First-principles data

| Crystal | Space group | Case | Theory | Remark | Result |
|---|---|---|---|---|---|
| MgCd4S3Se2 | R3m | (11-20) surface, 6.3 Å film | HSE06 | - | ionisation energy 6.35 eV |
| K2Cr2O7 | C2/c | S substituting for Cr, 1 in 8 | HSE06 | - | calculated max. energy gap near E$_{F}$ 4.147 eV; calculated HOMO-LUMO energy gap ΔE$_{HL}$ 4.147 eV |
| Cu$_{4}$Al$_{3}$ | No. 148 | neutral Al on the Cu site (AlCu) (next to 6 Al and 8 Cu), 28-atom supercell, Cu-rich conditions | PBEsol | - | defect formation enthalpy ΔH$_{f}$ 1.12 eV |
| WMo$_{4}$Ge$_{10}$ | No. 69 | - | SevenNet-l3i5 (machine-learned potential) | - | mean atomic volume 15.4 Å3/atom |
| Sb4STe5 | Pm | - | PET-OMat-S+D3(BJ) (machine-learned potential) | - | bulk elastic modulus 36 GPa |
| Nb3Rh | Pm-3n | Sb substituting for Rh, 1 in 8 | LDA | - | ΔE$_{sub}$ 0.20 eV |
| NbIr | P4/mmm | Ag substituting for Nb, 1 in 16 | SevenNet-0 (machine-learned potential) | - | ΔE$_{sub}$ 1.05 eV |
| BiSbTe$_{3}$ | No. 31 | - | rVV10 | - | ΔH$_{f}$ -0.12 eV per atom |
| (001) Zr$_{2}$CuSi$_{4}$ surface | No. 63 | 9.2-Å-thick slab | r2SCAN | - | workfunction 4.40 eV |
| KBaCoH6 | F-43m | Ag substituting for K, 1 in 8 | PBEsol | doubtful: the result may have an error that comes from the set-up or the analysis | mean dopant–neighbour distance over the 12 closest atoms 2.593 Å |
| Mg$_{2}$CdHgSe$_{4}$ | No. 156 | - | MACE-MPA-0 (machine-learned potential) | - | bulk elastic modulus 41 GPa |
| (100) BaPtPdIn$_{2}$ surface | No. 129 | 4.7-Å-thick slab | r2SCAN | - | surface formation energy 0.71 J/m2 |
| V5MoMn4 | P4/mmm | (101) surface, 11.3 Å film | HISS | - | workfunction 3.97 eV |
| NaZrS2 | R-3m | (11-20) surface, 5.4 Å film | r2SCAN | doubtful | workfunction 3.49 eV |
| VRh$_{3}$ | No. 194 | - | rev-vdW-DF2 | - | N(E) within ~0.4 eV of E$_{F}$ 0.745 states/eV per atom |
| SnZrO$_{3}$ | No. 148 | 2D slab, 2-layer-thick film | rVV10 | - | calculated E$_{g}$ (direct) 3.186 eV |
| (100) Ni$_{5}$Zn$_{2}$As surface | No. 139 | 3.6-Å-thick slab | LDA | - | workfunction 4.86 eV |
| ordered Cs2Rb0.5K0.5Sb | P-6m2 | neutral antisite K on the Rb sublattice, 32-atom supercell, referenced to the pure elements | PBEsol | - | defect formation enthalpy ΔH$_{f}$ -0.09 eV |
| NbNi2 | I4/mmm | (001) surface, 11.7 Å film | MS1 | - | surface formation energy 2.59 J/m2 |
| (110) TiAuZn$_{2}$ surface | No. 216 | 4.4-Å-thick slab | PET-OMat-S (machine-learned potential) | - | surface formation energy 1.05 J/m2 |
| (10-10) Sr$_{6}$PtBi$_{2}$ surface | No. 189 | 22.9-Å-thick slab | PBEsol | - | surface formation energy 0.48 J/m2 |
| Sc3Co2Pd | P4/mmm | (110) surface, 6.7 Å film | LDA | doubtful: it includes the strain energy of another functional's geometry | surface formation energy 1.98 J/m2 |
| layered antiperovskite Li7O2Br3 | I4/mmm | neutral Br vacancy (12-fold site), 24-atom cell, from the pure elements | BEEF-vdW | doubtful: it includes the strain energy of another functional's geometry | defect formation enthalpy ΔH$_{f}$ 3.97 eV |
| MgBeSi$_{2}$P$_{4}$ | No. 82 | In substitutional on Si (InSi) (site 1 of 2), 1-in-10 replacement | r2SCAN | doubtful: the moment doesn't fit the electron count, so bands are partly filled on this k-mesh | total spin moment m$_{s}$ of the cell 0.852 μB; largest local spin magnetic moment μ$_{spin}$ 0.056 μB |